## gaseous In(Me-amd), name: (N,N'-dimethylacetamidinato)indium
ωB97M-V//ωB97X-D3(BJ) results
remark: not checked against measurements
IE_v: 7.33 eV
IE_ad: 7.01 eV

## a Si dangling bond (backed by two Si and one O) near the interface of HfO2/SiO2 on Si(001), 0.6 Å into the Si from interface 1, the upper (001) face of Si against SiO2, total charge 0, reaction: Si-H → bare Si + H in a nearby bond
HISS + transition-state theory with a kT/h prefactor results
remark: one path at one site in one model; the same calculation in HSE06 missed its lab check
log10(k_forward [s⁻¹]), ZPE included, at 125 °C: -28.8
log10(k_forward [s⁻¹]), ZPE included, at 400 °C: -11.5

## Ir(111), with a quarter layer of O in fcc hollows (2×2), C atom (in C5MoO5; bonded to O and Mo; C-O 1.13 Å, C-Mo 2.08 Å) of reacted Mo(CO)6 (split into C5MoO5 (on Ir and O) and CO (on Ir)), coverage 0.98 per nm²
RPBE ΔSCF on r2SCAN+rVV10 geometries results
remark: not checked against measurements; other products may be lower
chemical shift ΔE_b of the C 1s photoelectron line after adding the work function of the surface without adsorbates, taking C attached to O and Mo in gas-phase Mo hexacarbonyl as zero: -1.88 eV

## loss of one Br atom from adsorbed SiBr2N(CH3)2 to the surface, forming SiBrN(CH3)2* and Br*, on Si-terminated WSi2(112) in the tetragonal phase
harmonic transition-state theory on rev-vdW-DF2 results
remark: this method missed its lab check on barriers
base-10 logarithm of the forward reaction rate constant in s⁻¹ at 200 °C: 11.5
base-10 logarithm of the forward reaction rate constant in s⁻¹ at 300 °C: 11.7
base-10 logarithm of the forward reaction rate constant in s⁻¹ at 400 °C: 11.8
log10(k_rev/s⁻¹) at 300 °C, per site at unit coverages: 9.6

## aqueous conversion of [Zn(NH2OH)2(H2O)4]²⁺ (octahedral, singlet, ligand bound by 1 O on N and 1 amine N, protonated at O on N and amine N) to [Zn(NH2OH)2(H2O)3]²⁺ (trigonal bipyramidal, singlet, ligand bound by 1 O on N and 1 amine N, protonated at O on N and amine N), balanced by liquid water; ligand, in any protonation state: hydroxylamine
ωB97M-V/SMD//B3LYP-D4 with no outer waters results
remark: not checked against measurements; a structure keeps a stray imaginary mode
standard ΔG at 25 °C: 12.0 kJ/mol

## amorphous InGaZnO4 of low density (5.24 g/cm³), In atom (neighbours O at 2.03, 2.09, 2.16, 2.20 and 2.29 Å; nearest metal Ga at 2.95 Å), defect-free, quenched sample 7
r2SCAN meta-GGA results
remark: not checked against measurements; a learned potential made the glass
In 1s XPS binding energy shift (initial-state approximation) referenced to the mean of all In sites in the defect-free film: 0.03 eV

## proton-assisted ligand exchange of aqueous [TaCl(OH)4(H2O)] with Cl⁻ ([TaCl(OH)4(H2O)] + Cl⁻ + H⁺ ⇌ [TaCl2(OH)3(H2O)] + H2O)
DLPNO-CCSD(T)/CBS//B3LYP-D4 plus ωB97M-V/SMD solvation with no outer waters and a literature proton hydration energy results
remark: not checked against measurements, and ωB97M-V/SMD's mean absolute error on binding constants is 8.1 log units
decadic logarithm of K_eq at 25 °C: 5.8

## H2O adsorption on the pristine 2×1 diamond(100) surface with symmetric dimers, not dissociated, surface concentration 0.99E14 cm-2
r2SCAN+rVV10 results
remark: this method missed its lab check; a lower magnetic state wasn't used; at best metastable, as a reacted form is lower in r2SCAN+rVV10
adsorption energy (negative if bound): -0.28 eV

## OH-terminated α-Al2O3(0001) with 15.3 bridging OH nm⁻², band of the bend of OH bonded to two Al and Hf (mixed with the bend of OH bonded to two Al; the highest in wavenumber of 3 such; one mode per cell) at the reacting site after the step O-H* + O-HfCl3* → (O)2HfCl2* + HCl (earlier: HfCl4 binds at O-H and loses Cl as HCl), computational cell 1.4 nm² in area
DFT (PBEsol) results
remark: such values missed their lab check in r2SCAN+rVV10; the product may have lower forms
harm. freq.: 880 1/cm

## IrSi [Pnma], [100](010) slip, cut between planes with d = 1.63 Å, axes chosen so that c > a > b
r2SCAN meta-GGA results
length of the slip vector, b: 5.540 Å

## slab model of the orthorhombic Pca21 ZrO2 (001) surface (free-standing, 6 cation layers), polar direction [001], 1×2 periodicity, 2 each of OH⁻/H⁺ adsorbed on the positive/negative surface, 1 Zr-site Sr and 1 V_O, all per 53 Å² cell, dopants in the film's center
r2SCAN+rVV10 results
remark: not checked against measurements
⟨ECoN⟩ of Sr: 6.0
avg. bond length (Sr): 2.408 Å
average q_Bader(Sr): 1.59 e
min. V_O–Sr spacing: 3.13 Å
mean Δ(bond vector) far from dopants: 0.14 Å

## Ni(111) with adsorbed cyclo-CH(O)CHCHCHCH
rev-vdW-DF2 results
remark: this method missed its lab check
formation energy relative to H2O(g), CH4(g) and H2(g): 5.19 eV

## amorphous indium zinc oxide with an atomic In:Zn ratio of 1:5, H atom (of a hydroxyl; nearest O at 1.017 and 1.58 Å; its O has Zn at 2.04 Å (which has 5 O), In at 2.14 Å (5 O), Zn at 2.14 Å (4 O)) at interstitial H (charge -1; as a hydroxyl; nearest metals Zn at 2.3 Å, Zn at 2.3 Å, In at 2.5 Å, Zn at 2.6 Å and Zn at 2.6 Å)
LAK on r2SCAN geometries results
remark: such values missed their lab check, which had only other elements; a learned potential made the glass; it may ionize in a larger cell; metals trap two of the electrons, and in HSE06 such forms are almost never as stable as charge +1; includes a lasting rearrangement of the glass
²H NMR quadrupolar coupling parameter C_Q: 0.149 MHz
electric field gradient asymmetry parameter: 0.10

## Ni6MgSi6 [P6/mmm], r2SCAN-relaxed structure
HSE06 + Boltzmann transport with a constant mean free path results
remark: the same calculation in r2SCAN missed its lab check; a component's sign depends on the scattering that is assumed; so anisotropic that a polycrystal's value can lie far from the mean
low-field Hall coefficient R_0 for H ∥ a at T = 295 K: -1.74 ×10⁻¹⁰ m³/C
ordinary part of the weak-field Hall coefficient at 295 K for H//c (R_H < 0 if electron-like): -5.47 ×10⁻¹⁰ m³/C
ordinary R_H at 295 K (low-field limit, directional average, negative if electron-like): -2.98 ×10⁻¹⁰ m³/C

## amorphous SiO2 film surface with an areal OH density of 4.1/nm², reaction [C6H4N3]* + Ru(EtCp)2 → EtCp* + [C6H4N3]Ru(EtCp) (Ru(EtCp)2 = bis(ethylcyclopentadienyl)ruthenium) at a full inhibitor layer of benzotriazole (bound by benzotriazole + OH* → C6H4N3* + H2O; 2.1 per nm²), 1.45 nm² of surface per supercell
r2SCAN+rVV10 results
remark: not checked against measurements; a higher saddle may lie on the way; from a constrained structure, not a true saddle; one patch of a glass that a learned potential made; the slab has a lower form
apparent barrier (transition state vs. separated reactants): 3.40 eV
transition-state energy relative to the adsorbed state: 4.44 eV

## gas-phase dissociation Cu(acac)(NH3) → Cu(acac) + NH3, acac: acetylacetonato
B2GP-PLYP-D3(BJ)//ωB97X-D3(BJ) results
remark: not checked against measurements
0 K bond dissociation energy: 1.23 eV